Within RPBE//rev-vdW-DF2, the reaction CHICO* → CICO* + H* on Ru(0001) (remark: not checked against measurements) is found to have a reaction energy E_rxn, non-interacting separate adsorbates of 2.74 eV.